Computed values

Q: What does r2SCAN meta-GGA give for B2 Be1 Gd2 O7 (P-42<sub>1</sub>m, No. 113)?
A: The shear modulus μ is 108 GPa and the modulus of elasticity in tension is 273 GPa.

Task: estimate the r2SCAN+U result for Cs15Na5CoMo9O40 (P1).
Answer: shear modulus μ 12 GPa and modulus of elasticity in tension 31 GPa

Task: estimate the r2SCAN+rVV10 result for ordered In<sub>0.75</sub>Al<sub>0.25</sub>Sb<sub>0.5</sub>As<sub>0.5</sub> (C2, No. 5).
Answer: shear modulus μ 28 GPa and modulus of elasticity in tension 72 GPa

Q: What does r2SCAN meta-GGA give for As2 Cd2 Sr1 (P-3m1, No. 164)?
A: The shear modulus μ is 32 GPa and the modulus of elasticity in tension is 79 GPa.

Task: estimate the r2SCAN meta-GGA result for RhSnF7 (C2221).
Answer: shear modulus μ 34 GPa and modulus of elasticity in tension 88 GPa

Task: estimate the r2SCAN meta-GGA result for Sr2YPaO6 (P21/c).
Answer: shear modulus μ 62 GPa and modulus of elasticity in tension 161 GPa

Task: estimate the r2SCAN meta-GGA result for YZr3ON3 (Pm-3m).
Answer: shear modulus μ 134 GPa and modulus of elasticity in tension 337 GPa

Q: What does r2SCAN meta-GGA give for Fe3 La1 Si2 (P6/mmm, No. 191)?
A: The shear modulus μ is 25 GPa and the modulus of elasticity in tension is 69 GPa.

Task: estimate the r2SCAN meta-GGA result for FePd (P2/m).
Answer: shear modulus μ 43 GPa and modulus of elasticity in tension 120 GPa

Q: What does r2SCAN meta-GGA give for H1 Hf20 K1 Te8 (Pm, No. 6)?
A: The shear modulus μ is 20 GPa and the modulus of elasticity in tension is 49 GPa.

Task: estimate the r2SCAN meta-GGA result for Co3NiSi4 (P21).
Answer: shear modulus μ 118 GPa and modulus of elasticity in tension 304 GPa

Q: What does r2SCAN+rVV10 give for As12 Sn10 Sr7 (P2/m, No. 10)?
A: The shear modulus μ is 33 GPa and the modulus of elasticity in tension is 80 GPa.

Q: What does r2SCAN meta-GGA give for Be4 Ge1 Os1 (F-43m, No. 216)?
A: The shear modulus μ is 89 GPa and the modulus of elasticity in tension is 231 GPa.

Q: What does r2SCAN+rVV10 give for Ge1 Hf1 Se4 (P2<sub>1</sub>/c, No. 14)?
A: The shear modulus μ is 22 GPa and the modulus of elasticity in tension is 54 GPa.

Q: What does r2SCAN+rVV10 give for ordered NaAlSiTeSe<sub>2.5</sub>S<sub>0.5</sub> (P1, No. 1)?
A: The shear modulus μ is 12 GPa and the modulus of elasticity in tension is 29 GPa.

Q: What does r2SCAN meta-GGA give for Al1 Hf4 N3 (P6<sub>3</sub>/mmc, No. 194)?
A: The shear modulus μ is 134 GPa and the modulus of elasticity in tension is 330 GPa.

Task: estimate the r2SCAN meta-GGA result for Ga3 O10 Sc3 Zn1 (P2/m, No. 10).
Answer: shear modulus μ 79 GPa and modulus of elasticity in tension 209 GPa

Task: estimate the r2SCAN+rVV10 result for Ir6 Li3 Ru1 (P-6m2, No. 187).
Answer: shear modulus μ 101 GPa and modulus of elasticity in tension 256 GPa

Q: What does r2SCAN meta-GGA give for Nb2 Ni7 (C2/m, No. 12)?
A: The shear modulus μ is 88 GPa and the modulus of elasticity in tension is 233 GPa.

Q: What does r2SCAN meta-GGA give for Ba7 Bi4 K1 O24 Sc4 (P-43m, No. 215)?
A: The shear modulus μ is 84 GPa and the modulus of elasticity in tension is 208 GPa.

Q: What does r2SCAN meta-GGA give for Al1 Pb1 S4 Sc1 (P2<sub>1</sub>, No. 4)?
A: The shear modulus μ is 19 GPa and the modulus of elasticity in tension is 45 GPa.

Q: What does r2SCAN meta-GGA give for ScAu2Ga (Amm2)?
A: The shear modulus μ is 24 GPa and the modulus of elasticity in tension is 66 GPa.

Task: estimate the r2SCAN meta-GGA result for Al17O21N3 (P1).
Answer: shear modulus μ 133 GPa and modulus of elasticity in tension 332 GPa

Task: estimate the r2SCAN meta-GGA result for Ge1 Sc1 Ta1 (P4/nmm, No. 129).
Answer: shear modulus μ 53 GPa and modulus of elasticity in tension 139 GPa

Q: What does r2SCAN meta-GGA give for Co1 Ga3 (P4<sub>2</sub>/mnm, No. 136)?
A: The shear modulus μ is 71 GPa and the modulus of elasticity in tension is 176 GPa.

Q: What does r2SCAN+rVV10 give for NaSiO(OH)3 (P-31c)?
A: The shear modulus μ is 23 GPa and the modulus of elasticity in tension is 60 GPa.

Task: estimate the GGA-PBEsol result for Al7 Ir1 Re5 (I4mm, No. 107).
Answer: shear modulus μ 113 GPa and modulus of elasticity in tension 290 GPa

Q: What does r2SCAN meta-GGA give for Bi1 Cu3 S3 (P2<sub>1</sub>2<sub>1</sub>2<sub>1</sub>, No. 19)?
A: The shear modulus μ is 15 GPa and the modulus of elasticity in tension is 41 GPa.

Q: What does r2SCAN+rVV10 give for ThSe (I41md)?
A: The shear modulus μ is 42 GPa and the modulus of elasticity in tension is 110 GPa.

Q: What does r2SCAN meta-GGA give for Co3 Mn2 Pt7 (P-3m1, No. 164)?
A: The shear modulus μ is 75 GPa and the modulus of elasticity in tension is 200 GPa.

Q: What does GGA-PBEsol give for Cu1 Li4 Mg1 Pd4 (Cmmm, No. 65)?
A: The shear modulus μ is 31 GPa and the modulus of elasticity in tension is 79 GPa.

Q: What does r2SCAN+rVV10 give for O6 W1 Zn3 (P-42<sub>1</sub>m, No. 113)?
A: The shear modulus μ is 58 GPa and the modulus of elasticity in tension is 153 GPa.